Computed values

Calculations on the Be-Be pair (Be_Al–Be_Al) in wurtzite aluminum nitride (charge -1, spin 1/2, about Cs symmetry, nucleus: N with 1 Be at 1.84 Å and 3 Al at 1.86 Å, 2.75 Å from the atom with the most spin) with r2SCAN on HSE06 geometries yield a ¹⁴N nuclear quadrupole coupling constant of 0.52 MHz and an integrated spin magnetization in the atom's Voronoi volume of 0.077 electrons.